{"formula": "HfCoAs", "sg": "Pnma", "xc": "r2SCAN", "phonon band centre [cm-1]": 181, "equivalent Debye temperature for the first phonon frequency moment [K]": 347, "largest gap in the vibrational density of states (VDOS) [cm-1]": 17, "zero-point vibrational energy (ZPVE) [meV atom⁻¹]": 33.6, "specific heat capacity at constant volume c_V (T = 298 K) [J/(g K)]": 0.223}
{"formula": "AlBiO3", "sg": "R3m", "xc": "r2SCAN", "high-frequency relative permittivity": 5.31, "ionic dielectric constant": 30.9, "optical refractive index": 2.30, "optical anisotropy Δn": 0.076, "normal-incidence reflectance below the band gap": 0.156, "electronic contribution to the polarizability [Å³ per formula unit]": 7.90}